A (110)-oriented surface of VN (vanadium nitride) (I4₁md, No. 109) (7.5 Å thick film) was studied in r2SCAN+rVV10, where its surface energy per unit area equals 3.7 J/m². A (100)-oriented surface of intermetallic IrIn (C2/m, No. 12) (6.5 Å thick film) was studied in PET-MAD-S 1.6 (machine-learned potential) (remark: doubtful: the cells may differ in a second way, such as a distortion that only some of them made, so their differences needn't come from the stated change), where its surface energy per unit area equals 0.9 J/m². Within PBEsol, the (001) surface of CoNi (Pnma) (9.9 Å film) is found to have a surface energy per unit area of 2.9 J/m². A (110)-oriented surface of Li₂CdSb (lithium cadmium antimonide) (Fm-3m, No. 225) (9.5 Å thick film) was studied in r²SCAN, where its surface energy per unit area equals 0.5 J/m². A (10-10)-oriented surface of intermetallic AuIn (P6₃/mmc, No. 194) (14.9 Å thick film) was studied in r2SCAN+SOC (remark: doubtful: it includes the strain energy of another functional's geometry), where its surface energy per unit area equals 0.7 J/m². Within PET-OMat-S (machine-learned potential), the (10-10) surface of Y3PS2 (P-3m1) (13.5 Å film) is found to have a surface energy per unit area of 1.1 J/m². The (100) surface of Y2Mo2Ge2C (C2/m) (9.2 Å film) was studied in MACE-MPA-0 (machine-learned potential), where its surface energy per unit area equals 2.3 J/m². The (11-20) surface of Hf4AuZnN2 (P-6m2) (6.4 Å film) was studied in HSE06 (remark: doubtful: it includes the strain energy of another functional's geometry), where its surface energy per unit area equals 1.9 J/m².